Computed values

a MgCu2-type ScFe2(111) slab was studied in DFT-r2SCAN, where its specific surface energy equals 2.10 J/m².

LuIn (space group Pm-3m) was studied in r²SCAN+rVV10, where its mass per unit volume equals 9.90 g/cc, its energy above the lowest-energy combination of other phases equals 26 meV per atom, its atomisation energy per atom equals 4.11 eV/atom and its density of states at the Fermi level equals 0.51 per eV per atom.

Within DFT-r2SCAN, Mg3ZnO4 (space group Pm-3m) is found to have a bulk modulus K of 173 GPa.

Within DFT-r2SCAN, a Sr3Sb2O8(11-23) slab (space group R-3m) is found to have a specific surface energy of 0.61 J/m².

Within DFT-HSE06, HgSiN2 (space group Pna2_1) is found to have a HSE06 Fermi surface complexity factor for electrons of 1, a smallest principal electron effective mass (HSE06) of 0.28 m0, a maximum eigenvalue of the electron effective mass tensor at the HSE06 level of 0.41 m0, a smallest HSE06-calculated vertical energy difference between the electron band and the next band near the CB edge of 2.2 eV, an assured n-type complexity factor calculated with the HSE06 hybrid functional of 1 and an assured electron DOS mass m_de calculated with the HSE06 hybrid functional of 0.32 m0.

NaSrBr3 (space group Cmcm) was studied in DFT-HSE06, where its computed E_gap equals 5.32 eV.

La2AlCrO6 (space group P21/c) was studied in DFT-r2SCAN, where its mass per unit volume equals 6.64 g/cc, its energy above the lowest-energy combination of other phases equals 6 meV per atom and its atomisation energy per atom equals 6.59 eV/atom.

Within a search for surface states (r²SCAN), Cu2CdGeTe2S2 (space group C2) (remark: a narrow gap among heavy atoms, without spin-orbit coupling) is found to have a computed energy depth to which empty surface states extend into the bandgap of 0.00 eV, a computed intrusion of filled surface bands into the bulk gap of 0.00 eV and a computed energy range of the band gap covered by surface states of 0.00 eV.

a LiRuIn2(110) slab (space group Fm-3m) was studied in DFT-r2SCAN, where its specific surface energy equals 1.01 J/m².

A neutral vacant nitrogen site in Sc3AlN2 (space group P6_3/mmc) was studied in DFT-r2SCAN, where its ΔM_tot per vacancy equals 0.00 μB.

Cu2CdSnTe2Se2 (space group Fmm2) was studied in DFT-HSE06, where its computed E_gap equals 0.49 eV.

Within DFT-r2SCAN, Sc3AsS2 (space group Immm) is found to have an elongation of the equilibrium crystal habit of 1.02, a flatness of the equilibrium crystal shape of 1, a weighted surface energy of the Wulff shape of 0.652 J/m², a formation energy ΔE_f for a 5 nm crystallite of -1.840 eV/atom and a sphericity Ψ of the equilibrium particle shape of 0.81.

Within r²SCAN+U+rVV10, K3MoCl6 (space group P21/c) is found to have a G of 11 GPa and a Young's modulus of 27 GPa.

Within DFT-r2SCAN, Pd12ZnBi3 (space group P4/mmm) is found to have a formation energy from the elements of -0.27 eV/atom.

Within DFT-r2SCAN, Ta5Au (space group Cmmm) is found to have a volume per atom of 17.8 A^3/atom.

CuSc5Se4 (space group I4/m) was studied in DFT-r2SCAN, where its net magnetic moment μ equals 0.00 Bohr magnetons per atom.

a HfZrRu2(110) slab (space group Fm-3m) was studied in DFT-r2SCAN (remark: on (110), with the saddle 0.60 eV below the gas), where its r2SCAN E_act for surface dissociation of H2O (gas-phase initial state) equals 0.00 eV.

Within DFT-r2SCAN, Ca2GdO3 (space group P-3m1) is found to have a net magnetic moment μ of 0.00 Bohr magnetons per atom.

Within DFT-r2SCAN, Fe9Al15O32 (space group C2/m) is found to have a formation energy from the elements of -2.65 eV/atom.

Within DFT-r2SCAN, Ba3SrNb2O9 (space group P6_3/m) is found to have a bulk modulus K of 90 GPa.

Co4Pd3 (space group I4/mmm) was studied in DFT-r2SCAN, where its largest atomic magnetic moment equals 2.09 μB, its magnetization equals 1.14 T, its modulus of the electron spin polarization P(E_F) equals 62 % and its magnetic energy difference ΔE = E_other − E_FM (lowest-energy other order) equals 10 meV per magnetic atom.

Y3Au4Ga4 (space group Immm) was studied in DFT-r2SCAN, where its bulk modulus K equals 98 GPa.

Within r²SCAN+U, a neutral O vacancy in La2CoPtO6 (space group P21/c) (O-rich) is found to have a ΔE_f of 3.25 eV.

Within r²SCAN+rVV10, CrTi3Se8 (space group R-3m) is found to have a volume per atom of 22.2 A^3/atom.